Computed values

formula; symmetry; theory; crystal density [g/cm^3]; formation energy with respect to competing phases [meV/atom]; cohesive energy of the solid [eV atom⁻¹]; DOS at the Fermi level [per eV per atom]
HfGa2; I41/amd; GGA-PBE; 9.97; -9; 4.34; 0.34